Computed values

When an ordered monolayer of the phosphonic acid C11H23O3P (R-PO(OH)2 → RPO3H* + ½ H2, R = undec-10-enyl) on clean Mo(110) (4.09 molecules/nm², 2 per cell) is calculated with optB88-vdW on rev-vdW-DF2 geometries (remark: this kind of calculation missed its lab check; such changes were mostly too negative; noisy by about 0.05 eV), the work function change upon coating is -2.26 eV.
When an ordered monolayer of the phosphonic acid C12H11O3P (R-PO(OH)2 → RPO3H* + ½ H2, R = biphenyl-4-yl) on clean Cu(111) (3.64 molecules/nm², 1 per cell) is calculated with optB88-vdW on rev-vdW-DF2 geometries (remark: this kind of calculation missed its lab check; such changes were mostly too negative; noisy by about 0.05 eV), the work function change upon coating is -0.94 eV.
We ran rev-vdW-DF2 on an ordered monolayer of the silanetriol C6H8O3Si (O-H* + R-Si(OH)3 → O-Si(OH)2R* + H2O, R = phenyl) on silanol-terminated alpha-quartz SiO2(0001) (9.7 OH nm⁻², all geminal) (3.25 molecules/nm², 2 per cell) (remark: this kind of calculation missed its lab check; such changes were mostly too negative; the silanes aren't cross-linked) and found that its coating-induced vacuum level shift without band bending is -1.48 eV.
When an ordered monolayer of the alcohol C4H10O (R-OH → RO* + H*, R = butyl, H* on a surface anion) on bare monoclinic HfO2(-111) (2.29 molecules per nm², 1 per cell) is calculated with rev-vdW-DF2 (remark: this kind of calculation missed its lab check; such changes were mostly too negative), the coating-induced vacuum level shift without band bending is -0.71 eV.
When an ordered monolayer of the thiol C10H5F17S (R-SH → RS* + H*, R = 1H,1H,2H,2H-perfluorodecyl, H* on a surface anion) on adsorbate-free anatase TiO2(101) (2.58 molecules/nm², 1 per cell) is calculated with optB88-vdW on rev-vdW-DF2 geometries (remark: this kind of calculation missed its lab check; such changes were mostly too negative; protons moved, so the layer isn't quite the equation's product), the coating-induced vacuum level shift without band bending is -0.64 eV.
We ran r²SCAN+rVV10 on rev-vdW-DF2 geometries on an ordered monolayer of the amine C18H39N (R-NH2 → RNH2*, R = octadecyl) on pristine (-111) facet of monoclinic-phase ZrO2 (2.25 molecules/nm², 1 per cell) (remark: this kind of calculation missed its lab check; such changes were mostly too negative) and found that its coating-induced vacuum level shift without band bending is -1.38 eV.
We ran r²SCAN+rVV10 on rev-vdW-DF2 geometries on an ordered monolayer of the thiol C2H6S (R-SH → RS* + H*, R = ethyl, H* on a surface anion) on pristine α-Al2O3(0001) (2.56 molecules/nm², 1 per cell) (remark: this kind of calculation missed its lab check; such changes were mostly too negative) and found that its coating-induced vacuum level shift without band bending is 1.39 eV.
We ran r²SCAN+rVV10 on rev-vdW-DF2 geometries on an ordered monolayer of the carboxylic acid C13H10O2 (R-COOH → RCOO* + ½ H2, R = biphenyl-4-yl) on bare TiN(100) (4.48 molecules per nm², 2 per cell) (remark: this kind of calculation missed its lab check; such changes were mostly too negative) and found that its work function change upon coating is -0.09 eV.
When an ordered monolayer of the thiol C8H18S (R-SH → RS* + ½ H2, R = octyl) on clean W(110) (3.54 molecules/nm², 1 per cell) is calculated with BEEF-vdW on rev-vdW-DF2 geometries (remark: this kind of calculation missed its lab check; such changes were mostly too negative), the work function change upon coating is -2.04 eV.